Calculated properties

- diffusion of the Co self-interstitial along the coincidence interface of Si-terminated CoSi2(111) with β-Si3N4(0001), matched at 4:1 surface cells, rotated by 0°, Si3N4 strained by -1.2% and -1.2%: RPBE (remark: the same calculation in r2SCAN missed its lab check; an idealized interface; not relaxed in its magnetic state) migration barrier along [-101] 2.23 eV, migration barrier along [1-21] 2.23 eV, lowest-direction migration energy relative to bulk -0.09 eV, migration barrier in the easiest direction minus the bulk's, plus the segregation energy 0.10 eV
- bare NiAl (110) substrate, surface Al atom (bonded to 6 Ni and 4 Al, and to Co of the adsorbate; level with the adsorbate-free surface's top heavy atom) beside intact adsorbed CoCp(CO)2, coverage 1.08 per nm²: RPBE ΔSCF on r2SCAN+rVV10 geometries (remark: its lab check passed, but had no case like this; its calibration, in a metal, may not carry over) Al 2p3/2 core-electron binding energy (CEBE) from EF on a scale anchored to one measured line 72.44 eV